Calculated properties

compound, symmetry, theory, remark, formation energy [eV atom⁻¹]
orthorhombic MgCd2Hg2Se5, C2221, HSE06, -, -0.70
Zr4Pt4SiGe3, Pm, PBEsol, -, -1.11
NpP, P63/mmc, r2SCAN, doubtful: it relaxed to a cell whose proportions differ from the given one's by over 8%, -1.34
cubic CsLi3Ta4O12, Im-3, MACE-MPA-0 (machine-learned potential), -, -2.71
cubic ordered Mg0.25Zn0.75Po, P-43m, PBEsol, -, -0.24
cubic Pb2SnTiO6, Fm-3m, r2SCAN+rVV10, -, -2.19
orthorhombic BeAg2TiTe4, Ama2, PBEsol, -, -0.22
rhombohedral Zr7Rh6, R-3m, PBEsol, -, -0.69
trigonal ordered Rb0.5Na2.5As, P3m1, PBEsol, -, -0.36
monoclinic Ni2AgSn6, C2/m, SevenNet-l3i5 (machine-learned potential), -, -0.07
B2 LaIn, -, r2SCAN+SOC, -, -0.65
monoclinic Sn3HfSSe7, Cm, r2SCAN, doubtful: it includes the strain energy of another functional's geometry, -0.70